DFT results

An O atom (neighbours In at 2.11 Å (which has 5 O), In at 2.16 Å (5 O), In at 2.26 Å (5 O), In at 2.52 Å (6 O)) in a-InGaZnO (In:Ga:Zn = 3:1:1) (melt-quench model no. 8, without defects, 1 eV smearing, energy calibration from the experimental ZnO peak position) was studied in r²SCAN with a full core hole (remark: not checked against measurements; a learned potential made the glass), where its peak cross-section of the O K-edge absorption (1st of 3 peaks) equals 1.09 Mb, its peak cross-section of the O K-edge absorption (2nd of 3 peaks) equals 0.83 Mb and its peak cross-section of the O K-edge absorption (3rd of 3 peaks) equals 0.35 Mb. The Sn interstitial (Sn_i) in cubic tantalum carbide (TaC) (No. 225) was studied in PBEsol on r²SCAN geometries (remark: not checked against measurements; it pushes an atom of C off its site), where its solution energy (against bulk Sn) equals 12.85 eV. MoO2Br2 adsorbed on Mo(321) precovered with 10.8 O per nm² (1.11 nm² cell) was studied in rev-vdW-DF2 (remark: this method missed its lab check on clean surfaces; the layer rearranges into a higher form than its reference, and a lower one may exist; an adsorbed state may be short-lived; it may split as it lands), where its change in adsorption energy from the clean surface (positive if weaker) equals 3.06 eV. Within r2SCAN, an O atom (bonded to 2 Ga; 2.94 Å from the defect) at interstitial H (charge +1; as a hydroxyl; nearest metals In at 2.5 Å, In at 2.6 Å, In at 2.7 Å, Ga at 2.8 Å and Ga at 2.8 Å) in amorphous In-Ga oxide (In:Ga = 1:1) (remark: such values missed their lab check; a learned potential made the glass; includes a lasting rearrangement of the glass) is found to have a quadrupole coupling C_Q of ¹⁷O of -5.57 MHz and a field-gradient asymmetry η of 0.62. Within HSE06, Co incorporated on the Ti sublattice (Co_Ti) in tetragonal SrTiO3 (spin magnetic moments of 2 and 1 μB in charge states +1 and 0, respectively) (remark: the same atoms are lower as another defect; the spin is unsure; depends on the cell's size; may include a distortion of the host itself; such barriers missed their lab check, and real ones can be far lower) is found to have a classical capture barrier from the configuration-coordinate curves (electron capture at charge +1) of 1.34 eV, a Marcus capture barrier (electron capture at charge +1) of 1.30 eV, a classical capture barrier from the configuration-coordinate curves (hole capture at charge 0) of 0.06 eV and a Marcus capture barrier (hole capture at charge 0) of 0.06 eV. The recoil ejection of Br from the surface of amorphous HfO2 with 2 Br substituted for each O at 0.8 per nm², from the bare surface (PKA: Br with 2 Br–Hf bonds to the surface, depth from topmost atom: 0.40 Å, E_PKA = 6.696 eV, direction: outward normal, cell: 1.19 nm², temperature: 0 K, one trajectory) was studied in r²SCAN molecular dynamics (remark: the fragment may still share charge with the slab where its flight was stopped; a learned potential made the glass), where its force pulling the Br back (at 14.34 fs) equals 1.79 eV/Å, its force pulling the Br back (at 26.45 fs) equals 1.89 eV/Å, its force pulling the Br back (at 42.26 fs) equals 1.64 eV/Å, its force pulling the Br back (at 59.65 fs) equals 1.36 eV/Å, its force pulling the Br back (at 77.65 fs) equals 1.09 eV/Å and its force pulling the Br back (at 95.65 fs) equals 0.88 eV/Å. Within r²SCAN+rVV10, initially bare W(110), after adsorbing 14.2 N per nm² (0.85 nm² cell) (remark: a rebuilt layer, which a real surface needn't reach) is found to have a mean Bader charge (added N bonded to 4 W, with at least one of those over 0.6 Å above it) of -1.40 e and a mean N-W bond length (added N bonded to 4 W, with at least one of those over 0.6 Å above it) of 2.096 Å. Within ωB97M-V/SMD//B3LYP-D4, the aqueous cleavage of the Si-N bond of Si(NH2)3-NH2 (a cluster model of silicon nitride) by water (helped by H3PO4) (3 further explicit waters, etchant at 1 mol/L, associative path) (remark: this method missed its lab check) is found to have a Gibbs energy of the first transition state relative to the separated reactants (Si-O forms, 25 °C) of 3.0 kJ/mol, a Gibbs energy of the first intermediate relative to the separated reactants (adduct, 25 °C) of -11.7 kJ/mol, a Gibbs energy of the second intermediate relative to the separated reactants (adduct, 25 °C) of -72.6 kJ/mol and a Gibbs energy of the third transition state relative to the separated reactants (H transfer, 25 °C) of -61.0 kJ/mol. AlI3* on Al-terminated NiAl(100) was studied in r²SCAN+rVV10//rev-vdW-DF2 (remark: the same calculation in rev-vdW-DF2 missed its lab check on binding energies; some starts fell apart, so it may be short-lived), where its harmonic free energy of adsorption at 10 Pa (200 °C) equals -1.90 eV, its harmonic free energy of adsorption at 10 Pa (300 °C) equals -1.65 eV and its harmonic free energy of adsorption at 10 Pa (400 °C) equals -1.39 eV. interstitial H near the interface of Al2O3 on In-terminated InAs(001) (2.0 Å into the InAs from interface 2, the lower cation-terminated (001) face of InAs against Al2O3, bonded to 1 As at charge +1, bonded to 1 In at charge -1) was studied in HSE06 (remark: one site in one model; this method missed its lab check), where its isotropic In-115 hyperfine coupling of the atom with the most spin (charge state 0) equals 2069.8 MHz. Within DD-r²SCAN, the Zr–S complex (Zr_Si–S_O) in low quartz (SiO2) (spin magnetic moments of 1 and 0 μB in charge states +1 and 0, respectively) (remark: it has rearranged away from the named sites; such values missed their lab check) is found to have a vertical emission energy if radiative (electron capture at charge +1) of 5.02 eV, a vertical photoionization energy (electron release from charge 0) of 8.29 eV, a vertical emission energy if radiative (hole capture at charge 0) of 2.29 eV and a vertical photoionization energy (hole release from charge +1) of 5.56 eV. Within r2SCAN, V on W's site in amorphous W64B20N16 (mean over sites) (remark: a learned potential made the glass) is found to have a Bader charge of V of 1.08 e, a Bader volume of V of 9.4 Å³, a magnetic moment of V of 0 μB and a distance from V to its nearest atom of 2.00 Å. The vacancy–P complex (V_Si–P_Si) in 3C-SiC (No. 216) (energetically preferred configuration in each charge state) was studied in r2SCAN (remark: the spin is unsure; not checked against measurements), where its relaxation volume (charge 0) equals -0.2 Å³, its slope of the formation energy with tensile biaxial strain in the (001) plane (charge 0, minimum over orientations) equals -15 meV/%, its slope of the formation energy with tensile biaxial strain in the (001) plane (charge 0, maximum over orientations) equals 13 meV/%, its slope of the formation energy with tensile strain under uniaxial stress along [110] (charge 0, minimum over orientations) equals -17 meV/% and its slope of the formation energy with tensile strain under uniaxial stress along [110] (charge 0, maximum over orientations) equals 8 meV/%. Within HSE06 on r²SCAN geometries, an O atom (bonded to 2 Ga and 1 Zn; 3.36 Å from the defect) at interstitial H (charge -1; as a hydroxyl; nearest metals Zn at 2.3 Å, Zn at 2.3 Å, Zn at 2.5 Å, Zn at 2.6 Å and Zn at 2.8 Å) in a-InGaZnO (In:Ga:Zn = 2:1:3) (remark: such values missed their lab check; a learned potential made the glass; metals trap two of the electrons, and in HSE06 such forms are almost never as stable as charge +1; includes a lasting rearrangement of the glass) is found to have a quadrupole coupling C_Q of ¹⁷O of 5.09 MHz. W-doped InGaZnO4 (R3m, 4% of Ga sites, 4.9×10²⁰ cm⁻³) (Ga and Zn in separate layers, periodic neutral dopants, undoped r2SCAN lattice, site symmetry 3m, no SOC) was studied in LAK on r²SCAN geometries (remark: not checked against measurements; another form is close in energy, and other methods may prefer it), where its Fermi level above the conduction band edge equals 0.751 eV. Zr incorporated on the Al sublattice (Zr_Al) in trigonal Ni2Al3 intermetallic (No. 164) (lowest-energy inequivalent site) was studied in PBEsol on r²SCAN geometries (remark: not checked against measurements), where its solution energy (against bulk Zr and bulk Al) equals 1.14 eV.